Q: What does r²SCAN give for Mn5B2 [C2/c, monoclinic] (remark: doubtful)?
A: The average nearest-neighbor distance at the 7-coordinate B site is 2.158 Å.